Computed values

An In atom (with a share of the trapped electrons; neighbours O at 2.18, 2.23, 2.23, 2.24 and 2.41 Å; nearest metal Zn at 2.85 Å; 4.45 Å from the defect) at interstitial H (charge -1; as a hydroxyl; nearest metals Zn at 2.6 Å, In at 2.6 Å, In at 2.7 Å, Ga at 2.8 Å and Ga at 3.1 Å) in amorphous In-Ga-Zn-O (In:Ga:Zn = 4:2:3) was studied in LAK on r2SCAN geometries (remark: such values missed their lab check, which had only other elements; a learned potential made the glass; it may ionize in a larger cell; metals trap two of the electrons, and in HSE06 such forms are almost never as stable as charge +1), where its nuclear quadrupole interaction constant C_Q(¹¹⁵In) equals -145 MHz and its EFG asymmetry parameter η equals 0.58.

Within HSE06 on r2SCAN geometries, an In atom (bonded to 4 O; to 5 O without the defect; 2.41 Å from the defect) at an O vacancy (charge 0; the missing O was bonded to 1 In, 1 Ga and 2 Zn; nearest metals Ga at 1.6 Å, Zn at 1.7 Å, In at 2.4 Å, Zn at 2.6 Å and Zn at 3.3 Å) in amorphous In-Ga-Zn-O (In:Ga:Zn = 1:1:4) (remark: such values missed their lab check, which had only other elements; a learned potential made the glass) is found to have a nuclear quadrupole interaction constant C_Q(¹¹⁵In) of -212 MHz.

Within HSE06 on r2SCAN geometries, an In atom (bonded to 4 O and 1 H; to 6 O without the defect; 2.02 Å from the defect) at an O vacancy holding one H (charge -1; as H on metal; the missing O was bonded to 3 In; nearest metals In at 2.0 Å, In at 2.0 Å, In at 2.2 Å, In at 3.3 Å and In at 3.8 Å) in a-In-Zn-O (cation ratio In:Zn = 2:1) (remark: such values missed their lab check, which had only other elements; a learned potential made the glass; the structure isn't a minimum in HSE06; it may ionize in a larger cell; metals trap two of the electrons, and in HSE06 such forms are almost never as stable as charge +1; includes a lasting rearrangement of the glass) is found to have a nuclear quadrupole interaction constant C_Q(¹¹⁵In) of -168 MHz.

Within r2SCAN, an In atom (bonded to 5 O; 3.02 Å from the defect) at interstitial H (charge -1; as H on metal; nearest metals In at 1.8 Å, In at 2.0 Å, Ga at 2.8 Å, In at 3.0 Å and In at 3.6 Å) in a-In-Ga-O (cation ratio In:Ga = 1:2) (remark: such values missed their lab check, which had only other elements; a learned potential made the glass; usually not the lowest form at this charge; includes a lasting rearrangement of the glass) is found to have a nuclear quadrupole interaction constant C_Q(¹¹⁵In) of 161 MHz and an EFG asymmetry parameter η of 0.63.

An In atom (bonded to 6 O at 2.10 to 2.32 Å) in a-In-Ga-O (cation ratio In:Ga = 1:1) (defect-free, quenched sample 1) was studied in LAK on r2SCAN geometries (remark: such values missed their lab check, which had only other elements; a learned potential made the glass), where its nuclear quadrupole interaction constant C_Q(¹¹⁵In) equals 247 MHz.

Within LAK on r2SCAN geometries, an In atom (bonded to 5 O; 3.95 Å from the defect) at an O vacancy (charge +2; the missing O was bonded to 1 In, 1 Ga and 1 Zn; nearest metals Ga at 1.8 Å, Zn at 1.8 Å, In at 2.2 Å, Zn at 2.8 Å and Zn at 3.3 Å) in low-density amorphous InGaZnO₄ (5.53 g/cm³) (remark: such values missed their lab check, which had only other elements; a learned potential made the glass; the sign means little, as η is near 1) is found to have a nuclear quadrupole interaction constant C_Q(¹¹⁵In) of 263 MHz.

An In atom (bonded to 6 O; 3.89 Å from the defect) at an O vacancy (charge +2; the missing O was bonded to 1 In, 1 Ga and 2 Zn; nearest metals Zn at 1.9 Å, In at 2.4 Å, Zn at 2.8 Å, Ga at 2.8 Å and Ga at 3.6 Å) in amorphous In-Ga-Zn-O (In:Ga:Zn = 2:1:1) was studied in r2SCAN (remark: such values missed their lab check, which had only other elements; a learned potential made the glass; includes a lasting rearrangement of the glass), where its nuclear quadrupole interaction constant C_Q(¹¹⁵In) equals -191 MHz and its EFG asymmetry parameter η equals 0.87.

An In atom (bonded to 5 O at 2.02 to 2.31 Å) in a-In-Ga-O (cation ratio In:Ga = 3:1) (defect-free, quenched sample 1) was studied in r2SCAN with semicore states (remark: such values missed their lab check, which had only other elements; a learned potential made the glass), where its nuclear quadrupole interaction constant C_Q(¹¹⁵In) equals 191 MHz.

An In atom (bonded to 6 O at 2.10 to 2.34 Å) in amorphous form of In₂O₃ (defect-free, quenched sample 3) was studied in r2SCAN (remark: such values missed their lab check, which had only other elements; a learned potential made the glass), where its nuclear quadrupole interaction constant C_Q(¹¹⁵In) equals 152 MHz and its EFG asymmetry parameter η equals 0.77.

Within r2SCAN, an In atom (bonded to 4 O; 3.89 Å from the defect) at interstitial H (charge -1; as a hydroxyl; nearest metals Zn at 2.5 Å, Ga at 2.6 Å, Zn at 2.6 Å, Zn at 2.6 Å and In at 2.7 Å) in amorphous In-Ga-Zn-O (In:Ga:Zn = 3:1:2) (remark: such values missed their lab check, which had only other elements; a learned potential made the glass; it may ionize in a larger cell; metals trap two of the electrons, and in HSE06 such forms are almost never as stable as charge +1; includes a lasting rearrangement of the glass; the sign means little, as η is near 1) is found to have a nuclear quadrupole interaction constant C_Q(¹¹⁵In) of 284 MHz and an EFG asymmetry parameter η of 0.92.

Within HSE06 on r2SCAN geometries, an In atom (bonded to 6 O at 2.09 to 2.27 Å) in amorphous In-Ga-Zn oxide (In:Ga:Zn = 4:1:1) (defect-free, quenched sample 3) (remark: such values missed their lab check, which had only other elements; a learned potential made the glass) is found to have a nuclear quadrupole interaction constant C_Q(¹¹⁵In) of 185 MHz.

Within LAK on r2SCAN geometries, an In atom (bonded to 6 O at 2.06 to 2.38 Å) in amorphous In-Ga-Zn-O (In:Ga:Zn = 10:1:1) (defect-free, quenched sample 1) (remark: such values missed their lab check, which had only other elements; a learned potential made the glass) is found to have a nuclear quadrupole interaction constant C_Q(¹¹⁵In) of 231 MHz.

Within r2SCAN with semicore states, an In atom (bonded to 6 O at 2.08 to 2.30 Å) in a-In-Zn-O (cation ratio In:Zn = 1:1) (defect-free, quenched sample 3) (remark: such values missed their lab check, which had only other elements; a learned potential made the glass) is found to have a nuclear quadrupole interaction constant C_Q(¹¹⁵In) of -203 MHz.

Within HSE06 on r2SCAN geometries, an In atom (with a share of the trapped electrons; neighbours O at 2.13, 2.17, 2.24 and 2.41 Å; nearest metal Zn at 2.53 Å; 2.88 Å from the defect) at interstitial H (charge -1; as a hydroxyl; nearest metals Zn at 2.6 Å, In at 2.7 Å, In at 2.7 Å, Zn at 2.9 Å and In at 2.9 Å) in amorphous In-Ga-Zn-O (In:Ga:Zn = 2:1:2) (remark: such values missed their lab check, which had only other elements; a learned potential made the glass; it may ionize in a larger cell; metals trap two of the electrons, and in HSE06 such forms are almost never as stable as charge +1) is found to have a nuclear quadrupole interaction constant C_Q(¹¹⁵In) of -332 MHz and an EFG asymmetry parameter η of 0.12.

An In atom (bonded to 7 O at 2.11 to 2.64 Å) in a-In-Ga-O (cation ratio In:Ga = 2:1) (defect-free, quenched sample 2) was studied in r2SCAN with semicore states (remark: such values missed their lab check, which had only other elements; a learned potential made the glass), where its nuclear quadrupole interaction constant C_Q(¹¹⁵In) equals -174 MHz.

Within r2SCAN, an In atom (bonded to 5 O; 3.06 Å from the defect) at interstitial H (charge -1; as H on metal; nearest metals Zn at 1.6 Å, Zn at 1.7 Å, Ga at 2.3 Å, Zn at 2.8 Å and In at 3.1 Å) in amorphous In-Ga-Zn-O (In:Ga:Zn = 1:3:6) (remark: such values missed their lab check, which had only other elements; a learned potential made the glass; usually not the lowest form at this charge) is found to have a nuclear quadrupole interaction constant C_Q(¹¹⁵In) of -144 MHz and an EFG asymmetry parameter η of 0.69.

Within r2SCAN, an In atom (bonded to 5 O at 2.07 to 2.16 Å) in amorphous In-Ga-Zn-O (In:Ga:Zn = 3:1:1) (defect-free, quenched sample 1) (remark: such values missed their lab check, which had only other elements; a learned potential made the glass) is found to have a nuclear quadrupole interaction constant C_Q(¹¹⁵In) of 167 MHz and an EFG asymmetry parameter η of 0.22.

An In atom (bonded to 5 O; 3.82 Å from the defect) at an O vacancy (charge +2; the missing O was bonded to 3 Ga; nearest metals Ga at 1.7 Å, Ga at 2.1 Å, Ga at 2.2 Å, Ga at 2.4 Å and Ga at 3.2 Å) in a-In-Ga-O (cation ratio In:Ga = 1:5) was studied in LAK on r2SCAN geometries (remark: such values missed their lab check, which had only other elements; a learned potential made the glass), where its nuclear quadrupole interaction constant C_Q(¹¹⁵In) equals -286 MHz.

An In atom (bonded to 6 O; 2.74 Å from the defect) at interstitial H (charge -1; as a hydroxyl; nearest metals Zn at 2.3 Å, Zn at 2.6 Å, Zn at 2.6 Å, In at 2.7 Å and Ga at 3.0 Å) in amorphous In-Ga-Zn-O (In:Ga:Zn = 5:1:3) was studied in r2SCAN (remark: such values missed their lab check, which had only other elements; a learned potential made the glass; it may ionize in a larger cell; metals trap two of the electrons, and in HSE06 such forms are almost never as stable as charge +1), where its nuclear quadrupole interaction constant C_Q(¹¹⁵In) equals -50 MHz and its EFG asymmetry parameter η equals 0.29.

Within HSE06 on r2SCAN geometries, an In atom (bonded to 6 O at 2.15 to 2.27 Å) in a-In-Zn-O (cation ratio In:Zn = 5:1) (defect-free, quenched sample 2) (remark: such values missed their lab check, which had only other elements; a learned potential made the glass) is found to have a nuclear quadrupole interaction constant C_Q(¹¹⁵In) of 148 MHz.

An In atom (bonded to 6 O at 2.06 to 2.62 Å) in amorphous In-Ga-Zn-O (In:Ga:Zn = 1:4:1) (defect-free, quenched sample 2) was studied in LAK on r2SCAN geometries (remark: such values missed their lab check, which had only other elements; a learned potential made the glass), where its nuclear quadrupole interaction constant C_Q(¹¹⁵In) equals -146 MHz.

Within LAK on r2SCAN geometries, an In atom (bonded to 5 O at 2.07 to 2.26 Å) in amorphous In-Ga-Zn-O (In:Ga:Zn = 1:1:2) (defect-free, quenched sample 6) (remark: such values missed their lab check, which had only other elements; a learned potential made the glass) is found to have a nuclear quadrupole interaction constant C_Q(¹¹⁵In) of 219 MHz.